DFT results

LaFClI (R3m), +0.75% (0001) biaxial strain by r2SCAN+D3(BJ) (remark: without LO-TO splitting) -> ω_max(Γ) 292 cm⁻¹
LiRhS2 (P-3m1), +3% shear strain between [0001] and [1-100] by DD-r2SCANH+SOC -> computed direct band gap 1.926 eV
LiTlSSe (I212121) by evGW@r2SCAN -> computed direct band gap 2.322 eV
Mg2TaO3 (P-3m1) by r2SCAN -> electronic density of states near the Fermi level (within about 0.4 eV) 0.129 states/eV per atom, Hill-averaged shear modulus G_H 124.0 GPa, Young's modulus E in the Hill approximation 310.7 GPa, ω_max(Γ) of the simulation cell 684.1 cm⁻¹, ν_H 0.253, polycrystalline P-wave velocity 6.887 km s⁻¹
wurtzite cadmium(II) selenide, -2.25% strain along the [11-20] axis, no transverse cell relaxation by r2SCAN -> ⟨d_NN⟩ 2.636 Å, d_min(Cd–first shell) 2.636 Å, longest center-to-vertex distance in the Cd coordination polyhedron 2.644 Å
TaCuGe (P6_3/mmc) by SOGGA -> mean atomic volume 14 Å3/atom
LiYSe2 (P4/mmm) by PBEsol (remark: doubtful: the gap is so narrow that the bands may be crossed or inverted) -> computed bandgap 0.0 eV
CaAu2 (Imma), using the CaZn2 cell parameters by PBEsol -> electronic density of states near the Fermi level (within about 0.2 eV) 0.349 states/eV per atom, free-carrier plasma energy averaged over all directions 5.334 eV, orientation-averaged ρλ product 14.36 10⁻¹⁶ Ω m²